According to LDA, the point defect Pb$_\text{Al}$ in orthorhombic ordered Ga$_{0.5}$Al$_{0.5}$As (Pmn2$_{1}$) (substituted fraction x = 1/8) (remark: doubtful: it includes the strain energy of another functional's geometry) has a substitution energy E$_{sub}$ of 2.06 eV.
According to PBEsol, the point defect Sn$_\text{In}$ in CuPt-ordered In$_{0.5}$Ga$_{0.5}$Sb (R3m) (substituted fraction x = 1/7) (remark: doubtful: it includes the strain energy of another functional's geometry) has a substitution energy E$_{sub}$ of 0.30 eV.